1. bare Ta(110), ordered monolayer of the amine C8H19N (R-NH2 → RNH2*, R = octyl), 4.35 molecules per nm², 1 per cell: optB88-vdW on rev-vdW-DF2 geometries (remark: this kind of calculation missed its lab check; such changes were mostly too negative; noisy by about 0.05 eV) change in work function on coating -2.79 eV